First-principles data

1. gas-phase abstraction from InCl3 by SiCl3 to form InCl2 and SiCl4: ωB97M-V on a saddle from the learned potential OrbMol-v2 (remark: not checked against measurements; DFT didn't confirm this saddle) transition-state electronic energy relative to the separated reactants (doublet path) -21.3 kJ/mol
2. oxidative addition Ni(CO)3(g) + H2O(g) → NiH(OH)(CO)3(g): PW6B95-D3(BJ) on a saddle from the learned potential OrbMol-v2 (remark: not checked against measurements; DFT didn't confirm this saddle) transition-state electronic energy relative to the separated reactants (singlet path) 192.3 kJ/mol
3. oxidative addition Fe(CO)4(g) + H2(g) → FeH2(CO)4(g): PBE0-D3(BJ) on a saddle from the learned potential OrbMol-v2 (remark: not checked against measurements; DFT didn't confirm this saddle) transition-state electronic energy relative to the separated reactants (triplet path) 162.8 kJ/mol
4. oxidative addition Ru(C6H6)(g) + H2(g) → RuH2(C6H6)(g): PW6B95-D3(BJ) on a saddle from the learned potential OrbMol-v2 (remark: not checked against measurements; DFT didn't confirm this saddle) transition-state electronic energy relative to the separated reactants (singlet path) 28.1 kJ/mol, transition-state electronic energy relative to the separated reactants (triplet path, step 1 of 2) -11.7 kJ/mol
5. vapor-phase ligand metathesis of PtCl2(CO)2 with Si2H6 giving PtHCl(CO)2 and SiH3SiH2Cl: PBE0-D3(BJ) on a saddle from the learned potential OrbMol-v2 (remark: not checked against measurements; DFT didn't confirm this saddle) transition-state electronic energy relative to the separated reactants (singlet path) 91.1 kJ/mol
6. gas-phase protolysis RhCp(CO)2 + HCl → RhCl(CO)2 + CpH: r2SCAN-D4 on a saddle from the learned potential OrbMol-v2 (remark: not checked against measurements; DFT didn't confirm this saddle) transition-state electronic energy relative to the separated reactants (singlet path) 64.9 kJ/mol
7. vapor-phase ligand metathesis of MoOCl4 with BH3 giving MoH(O)Cl3 and BH2Cl: ωB97M-V on a saddle from the learned potential OrbMol-v2 (remark: not checked against measurements; DFT didn't confirm this saddle) transition-state electronic energy relative to the separated reactants (singlet path, step 2 of 2) -71.1 kJ/mol
8. gas-phase ligand exchange WH2Cp2 + AlCl3 → WH2CpCl + AlCpCl2: ωB97M-V on a saddle from the learned potential OrbMol-v2 (remark: not checked against measurements; DFT didn't confirm this saddle) transition-state electronic energy relative to the separated reactants (singlet path, step 2 of 2) 108.4 kJ/mol
9. the gas-phase silylation IrCl(CO)3 + Si2H6 → Ir(SiH3)(CO)3 + SiH3Cl: PBE0-D3(BJ) on a saddle from the learned potential OrbMol-v2 (remark: not checked against measurements; DFT didn't confirm this saddle) transition-state electronic energy relative to the separated reactants (singlet path) 38.2 kJ/mol
10. the gas-phase abstraction MoH2Cp2 + H → MoHCp2 + H2: PW6B95-D3(BJ) on a saddle from the learned potential OrbMol-v2 (remark: not checked against measurements; DFT didn't confirm this saddle) transition-state electronic energy relative to the separated reactants (doublet path) -22.8 kJ/mol
11. gas-phase oxidative addition Rh(EtCp) + H2 → RhH2(EtCp): PW6B95-D3(BJ) on a saddle from the learned potential OrbMol-v2 (remark: not checked against measurements; DFT didn't confirm this saddle) transition-state electronic energy relative to the separated reactants (triplet path, step 1 of 2) -5.3 kJ/mol
12. gas-phase ligand exchange Ru(Me-amd)2(CO)2 + AlH3 → RuH(Me-amd)(CO)2 + AlH2(Me-amd), Me-amd: N,N'-dimethylacetamidinate: r2SCAN-D4 on a saddle from the learned potential OrbMol-v2 (remark: not checked against measurements; DFT didn't confirm this saddle) transition-state electronic energy relative to the separated reactants (singlet path, step 2 of 2) -207.7 kJ/mol
13. gas-phase ligand exchange Cu(acac)2 + AlCl3 → Cu(acac)Cl + Al(acac)Cl2, acac: acetylacetonate: PW6B95-D3(BJ) on a saddle from the learned potential OrbMol-v2 (remark: not checked against measurements; DFT didn't confirm this saddle) transition-state electronic energy relative to the separated reactants (doublet path) -130.5 kJ/mol
14. gas-phase oxidative addition Ru(PhEt) + CH3CH2I → Ru(C2H5)(PhEt)I, PhEt: ethylbenzene: r2SCAN-D4 on a saddle from the learned potential OrbMol-v2 (remark: not checked against measurements; DFT didn't confirm this saddle; backside and radical paths weren't searched) transition-state electronic energy relative to the separated reactants (singlet path) -62.0 kJ/mol, transition-state electronic energy relative to the separated reactants (triplet path) -90.3 kJ/mol
15. the gas-phase abstraction Ta(CH3)3Cl2 + H → Ta(CH3)3Cl + HCl: PBE0-D3(BJ) on a saddle from the learned potential OrbMol-v2 (remark: not checked against measurements; DFT didn't confirm this saddle; strong spin-orbit coupling is left out) transition-state electronic energy relative to the separated reactants (doublet path) -13.0 kJ/mol
16. the gas-phase addition MoO2Br2 + NH3 → Mo(NH2O)(OH)Br2: PW6B95-D3(BJ) on a saddle from the learned potential OrbMol-v2 (remark: not checked against measurements; DFT didn't confirm this saddle) transition-state electronic energy relative to the separated reactants (singlet path) 341.2 kJ/mol
17. PtCl2(CO)2 + CH3OH → Pt(CH3O)Cl(CO)2 + HCl (gas-phase protonolysis): PBE0-D3(BJ) on a saddle from the learned potential OrbMol-v2 (remark: not checked against measurements; DFT didn't confirm this saddle) transition-state electronic energy relative to the separated reactants (singlet path, step 2 of 2) 74.0 kJ/mol
18. vapor-phase ligand metathesis of RhH(CO)4 with Al(CH3)3 giving Rh(CH3)(CO)4 and AlH(CH3)2: PW6B95-D3(BJ) on a saddle from the learned potential OrbMol-v2 (remark: not checked against measurements; DFT didn't confirm this saddle) transition-state electronic energy relative to the separated reactants (singlet path) 151.7 kJ/mol
19. the gas-phase abstraction Al(CH3)2Cl + SiH3 → Al(CH3)2 + SiH3Cl: PW6B95-D3(BJ) on a saddle from the learned potential OrbMol-v2 (remark: not checked against measurements; DFT didn't confirm this saddle) transition-state electronic energy relative to the separated reactants (doublet path) 27.8 kJ/mol
20. NbI5 + Si2H6 → Nb(SiH3)I4 + SiH3I (silylation, gas phase): PW6B95-D3(BJ) on a saddle from the learned potential OrbMol-v2 (remark: not checked against measurements; DFT didn't confirm this saddle) transition-state electronic energy relative to the separated reactants (singlet path) 84.3 kJ/mol
21. vapor-phase ligand metathesis of Rh(CH2CHCH2)3 with Al(C2H5)3 giving Rh(CH2CHCH2)2(C2H5) and Al(CH2CHCH2)(C2H5)2: PW6B95-D3(BJ) on a saddle from the learned potential OrbMol-v2 (remark: not checked against measurements; DFT didn't confirm this saddle) transition-state electronic energy relative to the separated reactants (singlet path, step 2 of 2) 20.0 kJ/mol
22. gas-phase reaction RuO4 + Si(OH)3(Si(OH)3) → RuO2(OSi(OH)3)2, second reactant: a molecular model of an oxygen vacancy, which is an Si-Si bond; surface modeled: silica: PW6B95-D3(BJ) on a saddle from the learned potential OrbMol-v2 (remark: not checked against measurements; DFT didn't confirm this saddle) transition-state electronic energy relative to the separated reactants (singlet path) -3.3 kJ/mol
23. the gas-phase oxidative addition CuCl + SiH2Cl2 → Cu(SiH2Cl)Cl2: PW6B95-D3(BJ) on a saddle from the learned potential OrbMol-v2 (remark: not checked against measurements; DFT didn't confirm this saddle) transition-state electronic energy relative to the separated reactants (singlet path) 0.7 kJ/mol
24. gas-phase oxidative addition RhCp + CH4 → RhH(CH3)Cp: PBE0-D3(BJ) on a saddle from the learned potential OrbMol-v2 (remark: not checked against measurements; DFT didn't confirm this saddle) transition-state electronic energy relative to the separated reactants (triplet path, step 1 of 2) 245.9 kJ/mol